Computed values

We ran PBEsol on PbGaF5 [C2/c] and found that its theoretical smallest direct gap is 4.457 eV.
We ran PBEsol on tetragonal SrPbMo2O8 [I-4, tetragonal] and found that its ΔE_f is -2.26 eV/atom.
When rhombohedral ordered Sn1.5Ge1.5C [R3m, rhombohedral] is calculated with PBEsol, the cell volume per atom is 18.7 Å³/atom.
When trigonal TaSn2Pt2Se10 [P-3m1, trigonal] (+1.6% uniaxial strain along [1-100]) is calculated with r2SCAN+D3(BJ), the a is 3.759 Å, the unit-cell edge length c is 29.15 Å, the D_calc is 7.512 g/cm3, the nearest-neighbor distance averaged over all atoms is 2.605 Å, the shortest Sn–X distance (X in the first shell) is 2.683 Å and the largest Sn–ligand distance in the first coordination shell is 2.702 Å.
When trigonal TaMo4S6Se4 [P3m1, trigonal] is calculated with BEEF-vdW, the DOS near E_F (about ±0.4 eV) is 0.504 states/eV per atom.
When Ag12Sn2BiSb [I4/mmm] is calculated with r2SCAN, the ΔE_f is 0.05 eV/atom.
When monoclinic CsCrAs2S7 [C2, monoclinic] (on the lattice of CsCrP2S7) is calculated with HSE06, the magnetization M is 0.27 μ_B/atom.
We ran PBEsol on hexagonal Hf4GaGeSi2 [P-6m2, hexagonal] and found that its elastic stiffness c33 is 195.1 GPa, its elastic stiffness c44 is 100.7 GPa, its ν (Hill average) is 0.322, its v_L (polycrystal) is 4.287 km s⁻¹, its transverse sound velocity v_t of the polycrystalline aggregate is 2.197 km s⁻¹ and its Debye temperature (elastic) is 273.4 K.